Simulation summary

1. Nb$_{2}$O$_{5}$ glass, F substitutional on O (F$_\text{O}$): HSE06 hybrid DFT (remark: this method missed its lab check; a learned potential made the glass; only 2 of 6 sites gave a value) σ of the vertical level E − E$_{V}$ over sites, q = -1 → 0 0.27 eV